TlAuSe2 (P4/mbm) | r²SCAN+rVV10 | density ρ 8.72 g/cc | atomisation energy per atom 3.14 eV/atom | total DOS at the Fermi energy 0.065 per eV per atom
Co4OBr6 (F-43m) | r²SCAN+U | calculated smallest direct gap 2.35 eV
RhFe3 (#221) | DFT (r2SCAN) | net magnetic moment μ 2.40 μB per atom [observed: Fe0.75Rh0.25 (alloy): saturation moment per atom 2.39 μB (0 K)]
2H-TaLiS2 | DFT (r2SCAN) | V/N 15.7 Å3/atom
HfRhK2O6 (#225) | DFT (r2SCAN) | net magnetic moment μ 0.00 μB per atom
stannite HgCu2GeS4 (#121) | DFT (PBE) | net magnetic moment μ 0.00 μB per atom
CuRbS (#194) | HISS | band gap calculated with HISS 2.04 eV | calculated HISS minimum direct gap minus fundamental gap 0.00 eV
Cs2PdI2Br4 (I4/mmm) | HSEsol | net magnetic moment μ 0.00 μB per atom
Fe5Na4O10 (#1) | r²SCAN+U | E_form -1.71 eV/atom
TiLi2SiO5 (#2) | DFT (r2SCAN) | rigidity modulus 49 GPa | Young's modulus E 119 GPa
TaLaO4 (#88) | HSE06 with spin-orbit coupling | HSE06+SOC band gap 6.35 eV | HSE06 spin splitting at the valence band maximum 0.000 meV | αR (VBM, HSE06) 0.00 eV Å | HSE06 spin splitting at the conduction band minimum 0.000 meV | Rashba spin-orbit coupling parameter at the bottom of the conduction band in HSE06 0.00 eV Å | valley splitting at the valence band maximum (HSE06) 0.000 meV
EuLiO2 (#62) | the free ion's multiplets | effective magnetic moment of the free f ion at 300 K 3.1 Bohr magnetons
SnPdPr (#62) | DFT (r2SCAN) (remark: 4f moments left out) | net magnetic moment μ 0.00 μB per atom
AlBaO2I (#20) | hybrid DFT (HSE06) | calculated smallest direct gap 4.57 eV
Fe3Mn5Cs4As8 (#21) | DFT (r2SCAN) | largest atom-resolved magnetic moment 3.99 Bohr magnetons | volume magnetization μ0M 0.00 T | absolute spin polarisation at the Fermi level 19 % | energy change from FM to the most stable non-FM ordering -341 meV per magnetic atom
Ni12Ti3Zr (#166) | DFT (r2SCAN) | E_form -0.45 eV/atom
sanguite (KCuCl3) (P21/c) | DFT (r2SCAN) | largest atom-resolved magnetic moment 0.58 Bohr magnetons | volume magnetization μ0M 0.00 T | energy change from FM to the most stable non-FM ordering -4 meV per magnetic atom
MnLi2F4 (#41) | r²SCAN+U | largest atom-resolved magnetic moment 4.23 Bohr magnetons | volume magnetization μ0M 0.00 T | energy change from FM to the most stable non-FM ordering -14 meV per magnetic atom
AlCu3Rb2F12 (#5) | DFT (r2SCAN) | net magnetic moment μ 0.00 μB per atom
tetragonal SrTiO3 (I4/mcm) | DFT (PBE) | net magnetic moment μ 0.00 μB per atom
ZrTlSe2 (#194), NSP calculation | DFT (r2SCAN) | E_form -1.13 eV/atom
MnNiO3 (#163), transition: Néel | r²SCAN+U fit to orders, Monte Carlo | Néel temperature TN from a fit to the energies of magnetic orderings 210 K
Ba7O2H7Cl3 (#160) | r²SCAN+rVV10 | calculated band-gap energy 0.51 eV
Li5FeN3 (Cc) | DFT (r2SCAN) | V/N 9.0 Å3/atom